Task: estimate the r²SCAN result for Na2ZnRh2O6 (C2/m).
Answer: theoretical least direct gap 0.11 eV

Task: estimate the r²SCAN result for orthorhombic HfPt6Zn5 (Cmmm).
Answer: resistivity times mean free path along worst axis 39.3 ×10⁻¹⁶ Ω m²